Computed values

- MoPd3 (I4/mmm): PBEsol single-crystal elastic constant C13 190.2 GPa, single-crystal elastic constant C33 344.6 GPa, single-crystal elastic constant C44 140.0 GPa, ν_VRH 0.311, polycrystalline P-wave velocity 5.687 km s⁻¹, polycrystalline transverse sound velocity 2.977 km s⁻¹
- elpasolite CLYB: SCAN cell volume per atom 34 Å3/atom
- Sc₂PbSnO₆ (R3, rhombohedral), +2% equibiaxial strain in (0001): PBEsol calculated band gap E_g 2.1 eV
- Sc₂NS (P6₃/mmc, hexagonal): LAK calculated band gap E_g 0.0 eV